Calculated properties

r²SCAN gives Sc₂Ni₂Si (space group #15) an E_form of -0.72 eV per atom.
r²SCAN+rVV10 gives Ba₆Pt₂Au (space group #162) a L* value of 77, a redness (a*) of -6, a CIELAB b* of 19 and a C* of 20.
r²SCAN+rVV10 predicts that Cs2LiNbS4 (space group P-1) has an energy spacing of the two uppermost valence bands of 0.00 eV.
r²SCAN predicts that K₂BaYF₈ (space group #119) has a mean atomic volume of 17.5 Å³/atom.
r²SCAN+rVV10 predicts that RbCaLaBr6 (space group P-31c) has an energy spacing of the two uppermost valence bands of 0.00 eV.
r²SCAN+rVV10 gives Sc₂Po₃ (space group #12) an Im ε_inter at ħω = 0.5 eV of 0.01, an Im ε_inter at ħω = 0.75 eV of 0.12, an Im ε_inter at ħω = 1 eV of 2.7, an Im ε_inter at ħω = 1.25 eV of 5.9, an Im ε_inter at ħω = 1.5 eV of 9.9 and an Im ε_inter at ħω = 2 eV of 17.
r²SCAN+rVV10 gives Tl₃OBr (space group #194) a bulk modulus of 29 GPa.
HSE06 predicts that FrAuH₃ (space group #139) has a calculated minimum direct energy gap of 4.00 eV, a calculated SOC-corrected band gap of 3.70 eV and a calculated SOC-corrected minimum direct gap of 3.91 eV.
r²SCAN+U gives CsAgNpBr₅ (space group #15) an average QTAIM atomic volume of Cs of 41.2 Å3, an average QTAIM atomic volume of Ag of 25.5 Å3, an average QTAIM atomic volume of Np of 22.3 Å3 and an average QTAIM atomic volume of Br of 42.7 Å3.
r²SCAN+rVV10 shifted to the HSE06 gap predicts that Tl3LaTm2Se6 (space group C2/m) (remark: 4f levels left out) has a calculated offset of the absorption onset above the band gap of 1.03 eV, a direct optical absorption onset E_onset at 10 μm⁻¹ of 3.33 eV, an absorption coefficient at 589 nm from direct transitions of 0.069 per μm and an ideal solar cell efficiency for a 0.5 μm thick absorber with direct absorption only of 5.6 %.
r²SCAN predicts that LaAl₂AmO₆ (space group #44) has an Am-site μ_spin magnitude (incl. SOC) of 5.35 Bohr magnetons and a net μ_spin (SOC) of 5.85 μB per formula unit.
r²SCAN predicts that Y2RhIr3Si4 (space group P-4m2) has an average QTAIM atomic volume of Y of 14.3 Å3, an average QTAIM atomic volume of Rh of 18.8 Å3, an average QTAIM atomic volume of Ir of 24.8 Å3 and an average QTAIM atomic volume of Si of 10.9 Å3.
r²SCAN gives Ba₃LaB₂₄ (space group #123) a 450 nm reflectance of 30 %, a 550 nm reflectance of 29 %, a 633 nm reflectance of 25 % and a 650 nm reflectance of 24 %.
r²SCAN+U predicts that MnV₃O₉ (space group #15) has a magnetization M of 0.00 μ_B/atom.
r²SCAN gives Li2PbUO6 (space group R3) a me* of 1.50 m_e.
r²SCAN predicts that Y₂RhPt (space group #38) has a L* value of 79, a redness (a*) of 0.00, a CIELAB b* of -1 and a C* of 1.